DFT results

K2TlBiF6 [R3] by r2SCAN shifted to the HSE06 gap+SOC => refractive index for 589 nm light polarised normal to the c axis 1.67, RI at 589 nm (along c) 1.66
TlMn(BO3)2 [P-1] by r2SCAN+U shifted to the HSE06 gap => RI at 589 nm (vibration direction 56° from b) 1.94, index of refraction at 589 nm for light polarized 57° from the c-axis 2.09, n(589 nm) at 20° from the a axis 2.27
RbSb(CO3)2 [C2/c] by r2SCAN shifted to the HSE06 gap => index of refraction at 589 nm for light polarized 19° from the c-axis 1.65, index of refraction along b at a wavelength of 589 nm 1.71, n(589 nm) at 44° from the a axis 1.76
VHTeSe [R3m] by r2SCAN+rVV10 shifted to the HSE06 gap => refractive index for 589 nm light polarised normal to the c axis 5.72, RI at 589 nm (along c) 3.91